Simulation summary

[r²SCAN+U+rVV10] RbAgCoCl6 (C2): E_hull = 96 meV/atom, D_calc = 3.03 g/cm³